Simulation summary

Calculations on the reaction Mo(cht)(CO)2* + H2 → Mo(cht)(CO)2(H2) (which leaves the surface) on amorphous Al2O3 with 7.2 OH per nm², carrying the product of Mo(cht)(CO)3 → Mo(cht)(CO)2* + CO (1.11 nm² supercell) with r2SCAN+rVV10 (remark: one patch of a glass that a learned potential made; the slab has a lower form) yield a Mo–H separation at the saddle point for the bond that forms of 2.34 angstrom, a Mo–O separation at the saddle point for the bond that breaks of 2.72 angstrom, a lower limit of the transition-state imaginary frequency of 169 1/cm and a zero-point energy correction to the transition-state energy relative to the separated reactants of 0.09 eV.

With r2SCAN+rVV10, we obtain for the reaction O-Mo(NMe2)3* → O-MoH(NMe2)2* + MeN=CH2 (β-hydride elimination; following O-H* + Mo(NMe2)4 → O-Mo(NMe2)3* + HNMe2; the grafted Mo is bonded to one O of the surface) on α-cristobalite SiO2(101) with 4.9 single silanols per nm² (1.63 nm² cell) a TS distance between the Mo and H atoms that become bonded of 1.71 angstrom, a transition-state interatomic distance of the C–H bond broken in the reaction of 1.58 angstrom, a transition-state interatomic distance of the Mo–N bond broken in the reaction of 1.93 angstrom and a lower bound on the TS imaginary frequency of 764 1/cm.

Calculations on the reaction Mo(CO)5* + H2 → Mo(CO)5(H2) (which leaves the surface) on TiN(111), with a full layer of O in the places of the next N, and H on one O in three, carrying the product of Mo(CO)6 → Mo(CO)5* + CO (0.93 nm² supercell) with r2SCAN+rVV10 (remark: the precursor's own reaction is doubtful) yield a Mo–H separation at the saddle point for the bond that forms of 2.75 angstrom, a Mo–O separation at the saddle point for the bond that breaks of 3.54 angstrom, a lower limit of the transition-state imaginary frequency of 186 1/cm and a zero-point energy correction to the transition-state energy relative to the separated reactants of 0.09 eV.